Computed values

Formula; System; Functional; Remark; Result
amorphous indium-zinc oxide (2:1 In:Zn); O atom (bonded to 1 In and 2 Zn at 1.92 to 2.17 Å), melt-quench model no. 3, without defects; r2SCAN with semicore states; "such values missed their lab check; a learned potential made the glass"; NQCC C_Q for ¹⁷O -1.98 MHz
amorphous gallium-zinc oxide (1:1 Ga:Zn); "O atom (bonded to 1 Ga and 2 Zn; to 1 Ga and 3 Zn without the defect; 3.89 Å from the defect) at interstitial H (charge -1; as a hydroxyl; nearest metals Zn at 2.4 Å, Zn at 2.5 Å, Ga at 2.6 Å, Ga at 2.7 Å and Zn at 2.7 Å)"; LAK on r2SCAN geometries; "such values missed their lab check; a learned potential made the glass; metals trap two of the electrons; includes a lasting rearrangement of the glass"; NQCC C_Q for ¹⁷O 4.11 MHz
amorphous indium-gallium oxide (2:1 In:Ga); "O atom (bonded to 3 In and 1 Ga; 2.57 Å from the defect) at an O vacancy (charge +2; the missing O was bonded to 2 In and 2 Ga; nearest metals In at 2.1 Å, Ga at 2.2 Å, In at 2.2 Å, Ga at 2.5 Å and Ga at 3.7 Å)"; HSE06 on r2SCAN geometries; "such values missed their lab check; a learned potential made the glass"; NQCC C_Q for ¹⁷O 2.92 MHz
non-crystalline In–Ga–Zn oxide with [In]:[Ga]:[Zn] = 1:1:2; "O atom (neighbours Ga at 1.93 Å (which has 4 O), Zn at 1.99 Å (3 O), Zn at 2.01 Å (4 O), Zn at 2.03 Å (4 O); 2.59 Å from the defect) at an O vacancy holding one H (charge -1; as H on metal; the missing O was bonded to 2 In and 2 Zn; nearest metals Zn at 1.9 Å, In at 2.1 Å, Zn at 2.7 Å, In at 3.0 Å and Ga at 3.2 Å)"; r2SCAN meta-GGA; "such values missed their lab check; a learned potential made the glass; metals trap two of the electrons, and in HSE06 such forms are almost never as stable as charge +1"; "NQCC C_Q for ¹⁷O 2.21 MHz; EFG asymmetry parameter η 0.49"
amorphous indium-gallium oxide (1:5 In:Ga); "O atom (bonded to 1 In and 2 Ga; 2.77 Å from the defect) at an O vacancy (charge 0; the missing O was bonded to 3 Ga; nearest metals Ga at 1.4 Å, Ga at 1.6 Å, Ga at 2.8 Å, Ga at 3.2 Å and Ga at 3.4 Å)"; LAK on r2SCAN geometries; "such values missed their lab check; a learned potential made the glass"; NQCC C_Q for ¹⁷O 4.73 MHz
amorphous indium-gallium oxide (1:1 In:Ga); "O atom (bonded to 2 In and 1 Ga; 3.28 Å from the defect) at an O vacancy with one H 2.6 Å away (charge -1; as H on metal; the missing O was bonded to 2 In and 1 Ga; the metals nearest to the vacant site are Ga at 1.6 Å, In at 1.9 Å, In at 2.0 Å, Ga at 3.6 Å and In at 3.7 Å)"; r2SCAN meta-GGA; "such values missed their lab check; a learned potential made the glass; metals trap two of the electrons, and in HSE06 such forms are almost never as stable as charge +1"; "NQCC C_Q for ¹⁷O 4.26 MHz; EFG asymmetry parameter η 0.79"
a-Ga2O3; "O atom (bonded to 3 Ga; 3.26 Å from the defect) at interstitial H (charge -1; as a hydroxyl; nearest metals Ga at 2.4 Å, Ga at 2.5 Å, Ga at 2.8 Å, Ga at 3.0 Å and Ga at 3.0 Å)"; LAK on r2SCAN geometries; "such values missed their lab check; a learned potential made the glass; metals trap two of the electrons; includes a lasting rearrangement of the glass"; NQCC C_Q for ¹⁷O 4.75 MHz
amorphous In-Ga-Zn oxide (In:Ga:Zn = 2:3:1); "O atom (bonded to 1 In and 2 Ga; 3.22 Å from the defect) at an O vacancy (charge +2; the missing O was bonded to 2 In and 2 Zn; nearest metals In at 1.8 Å, Zn at 2.0 Å, Zn at 2.3 Å, In at 3.0 Å and Ga at 3.3 Å)"; r2SCAN meta-GGA; "such values missed their lab check; a learned potential made the glass"; "NQCC C_Q for ¹⁷O 5.42 MHz; EFG asymmetry parameter η 0.24"
non-crystalline In–Ga–Zn oxide with [In]:[Ga]:[Zn] = 3:2:1; "O atom (bonded to 2 In and 1 Ga; 3.39 Å from the defect) at an O vacancy (charge 0; the missing O was bonded to 1 In and 2 Ga; nearest metals Ga at 1.5 Å, In at 1.9 Å, Ga at 2.2 Å, Ga at 3.4 Å and Ga at 3.5 Å)"; HSE06 on r2SCAN geometries; "such values missed their lab check; a learned potential made the glass"; NQCC C_Q for ¹⁷O 6.24 MHz
amorphous gallium-zinc oxide (1:2 Ga:Zn); "O atom (bonded to 4 Zn; 3.38 Å from the defect) at an O vacancy holding one H (charge -1; as H on metal; the missing O was bonded to 4 Zn; nearest metals Zn at 1.8 Å, Zn at 1.8 Å, Zn at 2.0 Å, Zn at 2.2 Å and Ga at 3.1 Å)"; HSE06 on r2SCAN geometries; "such values missed their lab check; a learned potential made the glass; it may ionize in a larger cell; metals trap two of the electrons, and in HSE06 such forms are almost never as stable as charge +1"; NQCC C_Q for ¹⁷O -3.37 MHz
non-crystalline In–Ga–Zn oxide with [In]:[Ga]:[Zn] = 4:1:1; "O atom (bonded to 2 Ga and 1 Zn; 3.08 Å from the defect) at an O vacancy holding one H (charge -1; as H on metal; the missing O was bonded to 1 In and 2 Ga; nearest metals Ga at 1.6 Å, In at 1.7 Å, Ga at 2.1 Å, In at 3.5 Å and In at 3.6 Å)"; r2SCAN meta-GGA; "such values missed their lab check; a learned potential made the glass; it may ionize in a larger cell; metals trap two of the electrons, and in HSE06 such forms are almost never as stable as charge +1"; "NQCC C_Q for ¹⁷O 5.17 MHz; EFG asymmetry parameter η 0.17"
amorphous indium-zinc oxide (1:1 In:Zn); O atom (bonded to 2 In and 2 Zn at 1.94 to 2.31 Å), melt-quench model no. 6, without defects; r2SCAN with semicore states; "such values missed their lab check; a learned potential made the glass"; NQCC C_Q for ¹⁷O 3.35 MHz
amorphous indium-zinc oxide (5:1 In:Zn); "O atom (bonded to 3 In; 2.86 Å from the defect) at interstitial H (charge -1; as a hydroxyl; nearest metals In at 2.6 Å, In at 2.6 Å, In at 2.7 Å, Zn at 2.9 Å and In at 2.9 Å)"; LAK on r2SCAN geometries; "such values missed their lab check; a learned potential made the glass; it may ionize in a larger cell; metals trap two of the electrons, and in HSE06 such forms are almost never as stable as charge +1; includes a lasting rearrangement of the glass"; NQCC C_Q for ¹⁷O 3.97 MHz
amorphous gallium-zinc oxide (5:1 Ga:Zn); O atom (bonded to 3 Ga at 1.84 to 1.94 Å), melt-quench model no. 5, without defects; LAK on r2SCAN geometries; "such values missed their lab check; a learned potential made the glass"; NQCC C_Q for ¹⁷O 5.08 MHz
a-In2O3; "O atom (bonded to 4 In; 3.38 Å from the defect) at an O vacancy holding two H (charge +2; as one H on metal and a hydroxyl; the missing O was bonded to 4 In; nearest metals In at 2.1 Å, In at 2.1 Å, In at 2.4 Å, In at 2.6 Å and In at 3.5 Å)"; HSE06 on r2SCAN geometries; "such values missed their lab check; a learned potential made the glass"; NQCC C_Q for ¹⁷O -2.56 MHz
non-crystalline In–Ga–Zn oxide with [In]:[Ga]:[Zn] = 10:1:1; "O atom (bonded to 3 In; 3.09 Å from the defect) at interstitial H (charge -1; as a hydroxyl; nearest metals In at 2.6 Å, In at 2.6 Å, In at 2.7 Å, In at 2.8 Å and In at 3.1 Å)"; LAK on r2SCAN geometries; "such values missed their lab check; a learned potential made the glass; it may ionize in a larger cell; metals trap two of the electrons, and in HSE06 such forms are almost never as stable as charge +1"; NQCC C_Q for ¹⁷O 4.40 MHz